Computed values

Compound  Functional  VBM of the film relative to the substrate [eV]  CBM of the film relative to the substrate [eV]
R-3m Ca2PI(10-14) on Fm-3m MgO(100)  r2SCAN+rVV10 with HSE06 band edges  2.67  -1.70
Im-3 IrP3 (100)/Ibam SiS2 (010) stack  r2SCAN+rVV10 with HSE06 band edges  1.97  -1.21